monoclinic Au2HgSiS3Se in No. 8 by PBEsol → lowest zone-center optical phonon frequency (negative if imaginary) 15.73 cm^-1
tetragonal NiAgIr6 in No. 123 by r2SCAN → shear sound speed (polycrystalline) 2.618 km s⁻¹, Debye temperature (elastic) 359.7 K